Calculated properties

We ran r2SCAN on BiTlSTe [R3m, rhombohedral] and found that its enthalpy of formation is -0.42 eV per atom. When Ag₄Ni [I4/m, tetragonal] is calculated with EAM (force field), the G_Hill is 36.38 GPa, the VRH-averaged elastic modulus E is 98.80 GPa, the elastic stiffness coefficient c11 is 153.6 GPa, the elastic stiffness coefficient c12 is 86.63 GPa, the elastic stiffness coefficient c13 is 105.6 GPa and the elastic stiffness coefficient c33 is 141.8 GPa. When Al₄AgNi₂Rh [P4/mmm, tetragonal] is calculated with PBEsol, the elastic stiffness coefficient c33 is 172.9 GPa, the elastic stiffness coefficient c44 is 92.86 GPa, the Poisson's ratio from the Hill-averaged bulk and shear moduli is 0.364, the longitudinal sound speed in the polycrystalline material is 5.725 km s⁻¹, the isotropic aggregate V_S is 2.644 km s⁻¹ and the elastic-constant Debye temperature T_D is 375.6 K. We ran r2SCAN on Ti₂CuAs₃ [P4̄m2, tetragonal] (with the lattice vectors of CuHf₂As₃) and found that its lowest optical phonon frequency at Γ (imaginary shown as negative) is 60.50 cm⁻¹.